{"formula": "a-InGaZnO4 at a low density of 5.24 g/cm³", "case": "O atom (bonded to 3 In and 1 Ga; 3.50 Å from the defect) at an O vacancy (charge +2; the missing O was bonded to 2 Ga and 1 Zn; nearest metals Zn at 2.3 Å, Ga at 2.5 Å, Ga at 2.7 Å, In at 3.3 Å and Ga at 3.8 Å)", "xc": "r²SCAN", "remark": "such values missed their lab check; a learned potential made the glass; includes a lasting rearrangement of the glass", "electric quadrupole coupling constant C_Q of the O-17 nucleus [MHz]": -2.51, "electric-field-gradient (EFG) asymmetry η": 0.72}
{"formula": "Si(100)-2×1 surface saturated with H–Si–Si–OH dimers, all oriented the same way within a row", "case": "Ta atom (bonded to 5 N, and to O of the surface) of intact adsorbed Ta(NMe2)5, at a coverage of 0.85/nm²", "xc": "r2SCAN ΔSCF on r2SCAN+rVV10 geometries", "remark": "not checked against measurements; less sure for a transition metal in a compound", "core-level Ta 4f7/2 binding-energy shift (relative to Ta bonded to 5 N in gaseous Ta(NMe2)5) [eV]": -0.42, "initial-state part of the Ta 4f7/2 shift (relative to Ta bonded to 5 N in gaseous Ta(NMe2)5) [eV]": 0.64, "final-state (screening) part of the Ta 4f7/2 shift (relative to Ta bonded to 5 N in gaseous Ta(NMe2)5) [eV]": -1.06}
{"formula": "gaseous Si(OMe)2", "case": "name: dimethoxosilicon", "xc": "ωB97X-D3(BJ)", "Si Hirshfeld charge [e]": 0.30, "Hirshfeld q(OMe) per ligand [e]": -0.15}
{"formula": "interstitial F at the Σ7 (321)[-111] symmetric tilt grain boundary in CsCl-type NiAl", "case": "1.09 solute atoms per nm²", "xc": "RPBE", "remark": "not checked against measurements", "energy of segregation from the same kind of site in bulk NiAl to the most stable site (negative if bound) [eV]": -1.66}
{"formula": "wurtzite-structure AlN containing 33.3 at.% magnesium and 16.7 at.% tantalum relative to total cations", "case": "zero pressure, one Al24Mg16Ta8N48 SQS, single-domain state", "xc": "r2SCAN+rVV10", "remark": "this method missed its lab check; functionals disagree widely", "effective piezoelectric coefficient d33,f of a clamped film along c [pm/V]": 21.69}
{"formula": "gas-phase negative-ion formation process AsH + e⁻ → H⁻ + As", "xc": "B2GP-PLYP-D3(BJ)//ωB97X-D3(BJ)", "remark": "not checked against measurements", "reaction threshold energy from thermochemistry at 0 K [eV]": 2.17}
{"formula": "α-quartz SiO2", "sg": "P3221", "case": "N on O's site next to N on O's site, charge -1, spin 1/2, about C1 symmetry, nucleus: Si with 3 O at 1.63 Å and 1 N at 1.67 Å, 1.67 Å from the atom with the most spin", "xc": "HSE06", "remark": "HSE06, which gave the structure, may spread the hole too far", "integrated spin magnetization in the atom's Voronoi volume [electrons]": 0.015, "atomic s spin population ρs (PAW sphere) [electrons]": -0.003, "spin-up minus spin-down p occupation in the atom's PAW sphere [electrons]": -0.001, "atomic d spin population ρd (PAW sphere) [electrons]": 0.009}
{"formula": "uncovered W(110) vs. NH2/NH-terminated amorphous Si3N4 (4.3 and 4.3 per nm² respectively)", "case": "initial uptake of MoO2Cl2 after the inhibitor dichlorodimethylsilane (100 Pa; a layer with a one-molecule gap in each cell wherever it stays), p_precursor = 10 Pa", "xc": "transition-state theory on r2SCAN+rVV10 (no better than guessing on published processes)", "remark": "this method missed its lab check on sticking probabilities; first steps on ideal surfaces, not a film's selectivity; one patch of a glass that a learned potential made; the slab has a lower form; this approach missed its lab check on selectivity; uptake on Si3N4 is rough; uptake on W(110) may be too high", "orders of magnitude by which uptake on W(110) is faster than on Si3N4 at 250 °C": 4.2, "orders of magnitude by which uptake on W(110) is faster than on Si3N4 at 400 °C": 3.8, "orders of magnitude by which uptake on W(110) is faster than on Si3N4 at 550 °C": 3.5}
{"formula": "Ru(chd)(CO)3 adsorbed on Ru(0001) precovered with 7.5 O per nm²", "case": "1.59 nm² cell, chd: 1,3-cyclohexadiene", "xc": "rev-vdW-DF2", "net adsorbate charge (Bader partitioning of the electron density) [e]": -0.81, "work-function difference between the surface with and without the adsorbate [eV]": -0.95, "maximum harmonic vibrational wavenumber of the adsorbate [cm⁻¹]": 3106}
{"formula": "a shorted capacitor of wurtzite Al0.67Sc0.33N (0001) between SrO-ended SrIrO3(001) electrodes", "case": "8 cation planes thick, ordered alloy with zigzag chains of the rarer cation, cubic perovskite SrIrO3 strained to fit the film, single domain, polarity named as it started, at the interface that the polarization points away from", "xc": "r2SCAN+rVV10", "remark": "not checked against measurements; the electrode is strained by up to 5.1%; the film didn't stay uniform, so its phase and any polarization are only the starting ones; an electrode reconstructed; an interface reacted; the film reconstructed here", "areal density of N-N bonds [per nm²]": 1.2, "shortest length of N-N bonds [Å]": 1.11, "mean length of N-N bonds [Å]": 1.11}
{"formula": "gaseous Fe(CO)3(NH3)⁺", "case": "quartet, cation of: amminetricarbonyliron", "xc": "r2SCAN-D4//ωB97X-D3(BJ)", "remark": "a ground state's spin is unsure", "doublet-state electronic energy with respect to the quartet state [eV]": -0.24}
{"formula": "(100) facet of HfF4", "case": "reaction Hf* + 4 F* + 3 CF3COOH(g) → Hf vacancy + HfF(CF3COO)3(g) + 3 HF(g) at a top Hf atom (originally bonded to 6 F), in-plane supercell area: 1.52 nm2", "xc": "RPBE//r2SCAN+rVV10", "remark": "r2SCAN+rVV10 missed its lab check on which materials etch", "overall reaction energy per removed atom [eV]": 2.04}
{"formula": "gas-phase dissociative electron attachment e⁻ + NMe3 → NMe2⁻ + CH3", "case": "parent molecule: trimethylamine", "xc": "r2SCAN-D4//ωB97X-D3(BJ)", "remark": "not checked against measurements", "reaction threshold energy from thermochemistry at 0 K [eV]": 2.49}
{"formula": "SiI3 adsorbed on Si-terminated ZrSi2(021) (axes c < a < b)", "xc": "RPBE//rev-vdW-DF2", "remark": "the same calculation in rev-vdW-DF2 missed its lab check; some starts fell apart, so it may be short-lived", "energy of formation from HI(g), SiH4(g) and H2(g) [eV]": -2.02}
{"formula": "4H-SiC", "sg": "P63mc", "case": "hafnium substitutional on carbon, 4H polytype, C(h) site, neutral, Hf relaxed off-site into an interstitial-vacancy-like configuration", "xc": "PBEsol", "remark": "from a small supercell, whose images affect the defect strongly; rough, as it relaxed to another structure than r2SCAN's; that move may be an artifact of one k-point; rough, as its distortion may be an artifact of one k-point", "shortest Hf–C distance among the neighbors of Hf and of its initial site [Å]": 2.30, "Hf–C bond-stretching force constant (closest C atom among the neighbours of Hf and of its original site) [eV/Å²]": 7.1, "d(Hf–Si) for the 2 closest Si neighboring Hf or its starting site [Å]": 2.35, "spring constant for stretching between hafnium and each of the 2 closest silicon atoms adjacent to it or to its initial position [eV/Å²]": 17.0, "d(Hf–Si) for the 3rd closest Si neighboring Hf or its starting site [Å]": 2.39, "radial force constant for the 3rd shortest Hf–Si contact (counting Si atoms neighbouring Hf or its unrelaxed site) [eV/Å²]": 13.7}
{"formula": "gaseous NbOCl3", "case": "name: trichlorooxoniobium", "xc": "B2GP-PLYP-D3(BJ)//ωB97X-D3(BJ)", "remark": "not checked against measurements", "VIE [eV]": 12.36, "adiabatic ionization potential [eV]": 11.84, "vertical electron affinity EA_v [eV]": 1.45, "adiabatic electron affinity Eea [eV]": 2.06, "VDE of the anion [eV]": 2.46}